DFT results

hydrogen-covered silicon (001)-2×1 surface containing nonrebonded SB steps, reaction Si3H8(g) + H* → Si2H5* + SiH4(g) (exchange with a surface group; the molecule's Si atom gives one of its own H atoms to the leaving group, and takes the surface's) at a surface Si atom at a step's edge, 4.73 nm² cell / transition-state theory on RPBE//r2SCAN+rVV10 (remark: not checked against measurements) / decadic logarithm of the rate per available site in 1/s, from the gas phase over the barrier, at 1 Torr and 400 °C -14.0 / decadic logarithm of the rate per available site in 1/s, from the gas phase over the barrier, at 1 Torr and 600 °C -10.4 / decadic logarithm of the rate per available site in 1/s, from the gas phase over the barrier, at 1 Torr and 800 °C -8.1 / decadic logarithm of the rate per available site in 1/s, from the gas phase over the barrier, at 1 Torr and 1000 °C -6.5
Br-covered Ge(001)-2×1, reaction H2(g) + Br* → H* + HBr(g) (exchange with a surface group; the two bonds swap partners) at a surface Ge atom, 2.56 nm² cell / transition-state theory on HSE06-D3(BJ)//r2SCAN+rVV10 (remark: not checked against measurements) / decadic logarithm of the rate per available site in 1/s, from the gas phase over the barrier, at 1 Torr and 300 °C -11.5 / decadic logarithm of the rate per available site in 1/s, from the gas phase over the barrier, at 1 Torr and 400 °C -9.2 / decadic logarithm of the rate per available site in 1/s, from the gas phase over the barrier, at 1 Torr and 500 °C -7.5
α-cristobalite SiO₂(101) with 4.9 Q3 silanols per nm², etch step (*O)3SiF + HCl(g) → (*O)2SiClF + *OH (HCl breaking the Si-O back bond), 1.63 nm² cell / transition-state theory on ωB97M-V//r2SCAN+rVV10 (remark: r2SCAN+rVV10 missed its lab check on barriers) / log10 of the rate in s⁻¹ at which a free site reacts over the barrier with the gas at 1 Torr, 25 °C -18.8 / log10 of the rate in s⁻¹ at which a free site reacts over the barrier with the gas at 1 Torr, 250 °C -9.8 / log10 of the rate in s⁻¹ at which a free site reacts over the barrier with the gas at 1 Torr, 600 °C -4.9 / log10 of the first-order rate constant in s⁻¹ for reaction of the adsorbed reactant at 25 °C -15.7 / log10 of the first-order rate constant in s⁻¹ for reaction of the adsorbed reactant at 250 °C -3.8 / log10 of the first-order rate constant in s⁻¹ for reaction of the adsorbed reactant at 600 °C 2.4
Si0.5Ge0.5(100), with OH on each dimer's Si and H on its Ge, on alternate sides of the row, reaction O-H* + HfCl4 → O-HfCl3* + HCl (first ligand exchange), 1.22 nm² cell / transition-state theory on rev-vdW-DF2//r2SCAN+rVV10 (remark: r2SCAN+rVV10 missed its lab check on barriers; one random arrangement of the alloy) / decadic logarithm of the rate per available site in 1/s, from the gas phase over the barrier, at 1 Torr and 300 °C 4.2 / decadic logarithm of the rate per available site in 1/s, from the gas phase over the barrier, at 1 Torr and 400 °C 3.7 / log₁₀ of the first-order rate constant for reaction from the adsorbed state, in s⁻¹, at 100 °C 5.5 / log₁₀ of the first-order rate constant for reaction from the adsorbed state, in s⁻¹, at 200 °C 7.0 / log₁₀ of the first-order rate constant for reaction from the adsorbed state, in s⁻¹, at 300 °C 8.0 / log₁₀ of the first-order rate constant for reaction from the adsorbed state, in s⁻¹, at 400 °C 8.7
bare Si(001)-2×1 surface with one Sb atom buried just below the reaction site, reaction PH3(g) → PH2* + H* (dissociative adsorption) at the two atoms of one dimer (bare Si and bare Si), 2.36 nm² cell / transition-state theory on rev-vdW-DF2//r2SCAN+rVV10 (remark: r2SCAN+rVV10 missed its lab check on barriers) / decadic logarithm of the rate per available site in 1/s, from the gas phase over the barrier, at 1 Torr and 400 °C 4.3 / decadic logarithm of the rate per available site in 1/s, from the gas phase over the barrier, at 1 Torr and 600 °C 3.8 / decadic logarithm of the rate per available site in 1/s, from the gas phase over the barrier, at 1 Torr and 800 °C 3.6 / decadic logarithm of the rate per available site in 1/s, from the gas phase over the barrier, at 1 Torr and 1000 °C 3.5 / log₁₀ of the first-order rate constant for reaction from the adsorbed state, in s⁻¹, at 400 °C 7.5 / log₁₀ of the first-order rate constant for reaction from the adsorbed state, in s⁻¹, at 600 °C 8.7
H-covered 4H-SiC(000-1), reaction SiH2(g) + H* → SiH3* (insertion in a surface bond) at a surface C atom, 0.98 nm² cell / transition-state theory on r2SCAN+rVV10 (remark: not checked against measurements; a structure isn't fully relaxed) / decadic logarithm of the rate per available site in 1/s, from the gas phase over the barrier, at 1 Torr and 1100 °C 2.9 / decadic logarithm of the rate per available site in 1/s, from the gas phase over the barrier, at 1 Torr and 1350 °C 3.0 / decadic logarithm of the rate per available site in 1/s, from the gas phase over the barrier, at 1 Torr and 1600 °C 3.1
bare α-Al₂O₃(0001) slab, etch step *Al + *OH + HBr(g) → *Al-Br + H2O(g) (HBr turning OH into H2O; once the site has reacted with 1 HBr), 1.37 nm² cell / transition-state theory on HSE06-D3(BJ)//r2SCAN+rVV10 (remark: not checked against measurements; the barrier may be largely the molecule's release from another site; the products lie above the transition state) / log base 10 of the number of barrier crossings per second per open site from the gas at 600 °C and 1 Torr 3.8 / base-10 logarithm of the first-order rate constant in s⁻¹ for reaction of the adsorbed reactant at 25 °C 0.6 / base-10 logarithm of the first-order rate constant in s⁻¹ for reaction of the adsorbed reactant at 250 °C 5.8 / base-10 logarithm of the first-order rate constant in s⁻¹ for reaction of the adsorbed reactant at 600 °C 8.5
GaAs(110), with one OH on each top Ga and one H on each top As, etch step *Ga + *OH + HF(g) → *Ga-F + H2O(g) (HF turning OH into H2O), 1.35 nm² cell / transition-state theory on ωB97M-V//r2SCAN+rVV10 (remark: not checked against measurements; the products lie above the transition state; the surface is metastable, as it has a lower form) / log10 of the rate in s⁻¹ at which a free site reacts over the barrier with the gas at 1 Torr, 600 °C 3.9 / log10 of the first-order rate constant in s⁻¹ for reaction of the adsorbed reactant at 25 °C 6.4 / log10 of the first-order rate constant in s⁻¹ for reaction of the adsorbed reactant at 250 °C 8.8 / log10 of the first-order rate constant in s⁻¹ for reaction of the adsorbed reactant at 600 °C 10.0
clean (001)-oriented Si₀.₇₅Ge₀.₂₅ surface with a 2×1 surface unit cell, reaction SiH3CH3(g) → SiH2CH3* + H* (dissociative adsorption) at the two atoms of one dimer (bare Si and bare Si), 2.41 nm² cell / transition-state theory on RPBE//r2SCAN+rVV10 (remark: r2SCAN+rVV10 missed its lab check on barriers; one random arrangement of the alloy) / decadic logarithm of the rate per available site in 1/s, from the gas phase over the barrier, at 1 Torr and 400 °C -1.0 / decadic logarithm of the rate per available site in 1/s, from the gas phase over the barrier, at 1 Torr and 600 °C -0.3 / decadic logarithm of the rate per available site in 1/s, from the gas phase over the barrier, at 1 Torr and 800 °C 0.2 / decadic logarithm of the rate per available site in 1/s, from the gas phase over the barrier, at 1 Torr and 1000 °C 0.6
H-covered InP(001)-2×2, reaction InCH3(g) + H* → InH(CH3)* (insertion in a surface bond) at a surface P atom, one H on each dimer, 1.39 nm² cell / transition-state theory on RPBE//r2SCAN+rVV10 (remark: not checked against measurements; a lower path may exist) / decadic logarithm of the rate per available site in 1/s, from the gas phase over the barrier, at 1 Torr and 400 °C -2.0 / decadic logarithm of the rate per available site in 1/s, from the gas phase over the barrier, at 1 Torr and 550 °C -1.1 / decadic logarithm of the rate per available site in 1/s, from the gas phase over the barrier, at 1 Torr and 700 °C -0.4
bare Si(001)-2×1 surface with one Ga atom buried just below the reaction site, reaction SiH2Cl2(g) → SiHCl2* + H* (dissociative adsorption) at the two atoms of one dimer (bare Si and bare Si), 2.36 nm² cell / transition-state theory on rev-vdW-DF2//r2SCAN+rVV10 (remark: r2SCAN+rVV10 missed its lab check on barriers) / decadic logarithm of the rate per available site in 1/s, from the gas phase over the barrier, at 1 Torr and 400 °C 1.5 / decadic logarithm of the rate per available site in 1/s, from the gas phase over the barrier, at 1 Torr and 600 °C 1.5 / decadic logarithm of the rate per available site in 1/s, from the gas phase over the barrier, at 1 Torr and 800 °C 1.5 / decadic logarithm of the rate per available site in 1/s, from the gas phase over the barrier, at 1 Torr and 1000 °C 1.6 / log₁₀ of the first-order rate constant for reaction from the adsorbed state, in s⁻¹, at 400 °C 10.7 / log₁₀ of the first-order rate constant for reaction from the adsorbed state, in s⁻¹, at 600 °C 11.0
fluorinated monoclinic HfO₂(-111) surface at a F coverage of 18.3 nm⁻², ligand transfer F* + Ga(CH3)3 → CH3* + GaF(CH3)2, which hands CH3 to a top Hf atom (originally bonded to 5 F and 3 O), 1.31 nm² cell / transition-state theory on HSE06-D3(BJ)//r2SCAN+rVV10 (remark: r2SCAN+rVV10 missed its lab check on barriers; a lower path may exist; the products lie above the transition state; the starting site has a lower form; the surface is metastable, as it has a lower form) / log10 of the rate in s⁻¹ at which a free site reacts over the barrier with the gas at 1 Torr, 150 °C -2.0 / log10 of the rate in s⁻¹ at which a free site reacts over the barrier with the gas at 1 Torr, 250 °C -1.8 / log10 of the rate in s⁻¹ at which a free site reacts over the barrier with the gas at 1 Torr, 350 °C -1.6 / log10 of the first-order rate constant in s⁻¹ for reaction of the adsorbed reactant at 150 °C 3.1 / log10 of the first-order rate constant in s⁻¹ for reaction of the adsorbed reactant at 250 °C 4.6 / log10 of the first-order rate constant in s⁻¹ for reaction of the adsorbed reactant at 350 °C 5.6
NiO(100) at zero adsorbate coverage, etch step CH3Cl(g) → CH3 (on 1 Ni) + Cl (on 1 Ni) (CH3Cl breaking its C-Cl bond), 1.38 nm² cell / transition-state theory on HSE06-D3(BJ)//r2SCAN+rVV10 (remark: not checked against measurements; a structure isn't fully relaxed; its electronic state is in doubt; no Hubbard U) / log10 of the rate in s⁻¹ at which a free site reacts over the barrier with the gas at 1 Torr, 25 °C -31.6 / log10 of the rate in s⁻¹ at which a free site reacts over the barrier with the gas at 1 Torr, 250 °C -16.3 / log10 of the rate in s⁻¹ at which a free site reacts over the barrier with the gas at 1 Torr, 600 °C -7.9 / log10 of the first-order rate constant in s⁻¹ for reaction of the adsorbed reactant at 25 °C -29.2 / log10 of the first-order rate constant in s⁻¹ for reaction of the adsorbed reactant at 250 °C -10.6 / log10 of the first-order rate constant in s⁻¹ for reaction of the adsorbed reactant at 600 °C -0.6
OH/NH-terminated β-Si₃N₄(0001) (6.0 OH/nm², 6.0 NH/nm²), etch step (*N)SiF3 + H2O(g) → *NH + SiF3(OH)(g) (H2O breaking the last Si-N back bond; once the site has reacted with 2 HF), 1.50 nm² cell / transition-state theory on RPBE//r2SCAN+rVV10 (remark: r2SCAN+rVV10 missed its lab check on barriers; the surface is metastable, as it has a lower form) / log base 10 of the number of barrier crossings per second per open site from the gas at 25 °C and 1 Torr -22.9 / log base 10 of the number of barrier crossings per second per open site from the gas at 250 °C and 1 Torr -12.5 / log base 10 of the number of barrier crossings per second per open site from the gas at 600 °C and 1 Torr -6.8
clean Ge(001)-2×1, reaction PH3(g) → PH2* + H* (dissociative adsorption; PH2 goes to the Ga atom and H to the Ge atom) at the two atoms of one dimer (bare Ge and bare Ga), 2.56 nm² cell / transition-state theory on RPBE//r2SCAN+rVV10 (remark: r2SCAN+rVV10 missed its lab check on barriers) / decadic logarithm of the rate per available site in 1/s, from the gas phase over the barrier, at 1 Torr and 300 °C -3.6 / decadic logarithm of the rate per available site in 1/s, from the gas phase over the barrier, at 1 Torr and 400 °C -2.6 / decadic logarithm of the rate per available site in 1/s, from the gas phase over the barrier, at 1 Torr and 500 °C -1.9
H-passivated Ge₀.₈₇₅Sn₀.₁₂₅(001)-2×1, except at the reaction site, pseudomorphic to Ge with −1.9% in-plane strain, reaction SiHCl3(g) → SiHCl2* + Cl* (dissociative adsorption) at the two atoms of one dimer (bare Ge and bare Ge), 2.56 nm² cell / transition-state theory on HSE06-D3(BJ)//r2SCAN+rVV10 (remark: r2SCAN+rVV10 missed its lab check on barriers; a barrierless path may exist; one random arrangement of the alloy) / decadic logarithm of the rate per available site in 1/s, from the gas phase over the barrier, at 1 Torr and 300 °C 1.2 / decadic logarithm of the rate per available site in 1/s, from the gas phase over the barrier, at 1 Torr and 400 °C 1.2 / decadic logarithm of the rate per available site in 1/s, from the gas phase over the barrier, at 1 Torr and 500 °C 1.2 / log₁₀ of the first-order rate constant for reaction from the adsorbed state, in s⁻¹, at 300 °C 7.9 / log₁₀ of the first-order rate constant for reaction from the adsorbed state, in s⁻¹, at 400 °C 8.5 / log₁₀ of the first-order rate constant for reaction from the adsorbed state, in s⁻¹, at 500 °C 8.9